Computed values

r2SCAN+rVV10 gives the (10-1) face of monoclinic scandium bismuth telluride Sc3Bi2Te (space group C2/m) a work function of 3.71 eV.

r2SCAN+rVV10 gives the (100) face of cubic PtSbTe (space group P213) a work function of 4.68 eV.

r2SCAN+rVV10 predicts that the (111) face of tetragonal lanthanum iridium arsenide LaIr2As2 (space group P4/nmm) has a work function of 4.26 eV.

r2SCAN+rVV10 predicts that the (001) face of monoclinic yttrium zirconium germanide Y2Zr3Ge4 (space group P21/c) has a work function of 3.45 eV.

DFT (r2SCAN) gives the (10-13) surface of Ti3MoAl2 (space group P-3m1) a work function of 4.28 eV.

r2SCAN+rVV10 predicts that the (101) face of tetragonal intermetallic TiCuGa2 (space group P4/mmm) has a work function of 4.34 eV.

r2SCAN+rVV10 gives the (010) face of orthorhombic lanthanum aluminum germanide La2AlGe2 (space group Immm) a work function of 3.78 eV.

DFT (r2SCAN) gives the (110) surface of Hf8C3N2 (space group C2/m) a work function of 3.39 eV.

optB86b-vdW predicts that the (001) face of tetragonal tantalum selenide Ta2Se (space group P4/nmm) has a work function of 3.90 eV.

DFT (r2SCAN) gives the (112) face of orthorhombic intermetallic Os3PtAl4 (space group Pmmm) a work function of 5.05 eV.

DFT (r2SCAN) predicts that the (211) surface of B2 CoAl (space group Pm-3m) has a work function of 4.57 eV.

r2SCAN+rVV10 gives the (010) face of orthorhombic lithium tin selenide LiSn2Se3 (space group Immm) a work function of 4.44 eV.

r2SCAN+rVV10 gives the (010) face of orthorhombic cesium silver zirconium telluride CsAgZrTe3 (space group Cmcm) a work function of 2.06 eV.

r2SCAN+rVV10 gives the (101) face of orthorhombic titanium beryllium phosphide Ti3BeP2 (space group Pnma) a work function of 3.65 eV.

DFT (r2SCAN) gives the (331) face of cubic intermetallic TiRh2Be (space group Fm-3m) a work function of 3.99 eV.

DFT-LDA gives the (010) face of orthorhombic intermetallic ZrBi (space group Cmcm) a work function of 4.50 eV.